[PBE0-D3(BJ)] the gas-phase reaction Ti(C5Me5)H3 → Ti(C5Me5)H2 + H: Ti-H bond length to the leaving ligand in the reactant = 1.722 Å, total Wiberg-Mayer bond order to the dissociating ligand = 0.81, relaxed force constant of the bond that breaks = 156 N/m, net Bader charge on the leaving group in the reactant = -0.51 e, non-ZPE-corrected dissociation energy to fragments in their unrelaxed geometries = 262 kJ/mol
[PBE0-D3(BJ)] gas-phase reaction TiH2 → TiH + H: Ti-H bond length to the leaving ligand in the reactant = 1.757 Å, total Wiberg-Mayer bond order to the dissociating ligand = 0.81, relaxed force constant of the bond that breaks = 146 N/m, net Bader charge on the leaving group in the reactant = -0.59 e, non-ZPE-corrected dissociation energy to fragments in their unrelaxed geometries = 259 kJ/mol